Calculated properties

Task: estimate the r2SCAN with half a core hole result for the O atom (of those within 4 Å) whose 1s level changes most at an O vacancy (charge 0) in amorphous InGaZnO4 (remark: such values missed their lab check; a learned potential made the glass; some sites may ionize in a larger cell; some sites include a lasting rearrangement of the glass).
Answer: mean change in the oxygen K-edge X-ray absorption onset energy of the same atom on introducing the defect (3 sites coordinated to 2 In and 2 Zn) -0.19 eV, mean change in the oxygen K-edge X-ray absorption onset energy of the same atom on introducing the defect (3 sites coordinated to 3 In and 1 Ga) -0.55 eV, mean change in the oxygen K-edge X-ray absorption onset energy of the same atom on introducing the defect (4 sites coordinated to 1 In and 2 Ga) -0.84 eV, shift of the onset of the O K-edge absorption (relative to the same atom without the defect, mean over the 7 sites where it's bonded to 1 In, 1 Ga and 1 Zn) -0.30 eV, shift of the onset of the O K-edge absorption (relative to the same atom without the defect, mean over the 5 sites where it's bonded to 1 In, 1 Ga and 2 Zn) -0.19 eV and mean change in the oxygen K-edge X-ray absorption onset energy of the same atom on introducing the defect (4 sites coordinated to 1 In and 3 Zn) -0.25 eV